{"formula": "tetragonal GdAg₂Ge₂", "sg": "I4/mmm, #139", "xc": "r2SCAN meta-GGA", "volume per atom [Å^3/atom]": 19.8}
{"formula": "orthorhombic CaBiO₃", "sg": "Pnma, #62", "xc": "r2SCAN meta-GGA", "volume per atom [Å^3/atom]": 14.4}
{"formula": "tetragonal CaMn₂Si₂", "sg": "I4/mmm, #139", "xc": "r2SCAN meta-GGA", "volume per atom [Å^3/atom]": 17.6}
{"formula": "rhombohedral CrSnF₄", "sg": "R3, #146", "xc": "DFT (PBE)", "volume per atom [Å^3/atom]": 17.1}